Calculated properties

Nb2BGe [P6_3/mmc, No. 194] was studied in r2SCAN meta-GGA, where its density of states within about 0.4 eV of the Fermi energy equals 0.446 states/eV per atom.
Sr on the Ca site (SrCa) (site 1 of 3) in Ca6Si2O [P2_1/c, No. 14] (1 in every 24 substituted) was studied in r²SCAN+D3(BJ)-ATM, where its calculated largest Eg near the Fermi energy equals 0.473 eV and its calculated HOMO-LUMO energy gap ΔEHL equals 0.473 eV.